Simulation summary

compound & space group & system & method & mean distance to the nearest neighbour [Å] & distance between the film's outermost nuclei [Å] & shortest distance between two atoms [Å] \\
\hline
HfNiGe & F-43m & (110) facet, 12.3 Å film & r2SCAN & 2.464 & 10.28 & 2.405 \\
Ti$_{2}$MnIn & P4/mmm & (110) facet, 4.3 Å film & r2SCAN & 2.497 & 2.472 & 2.336 \\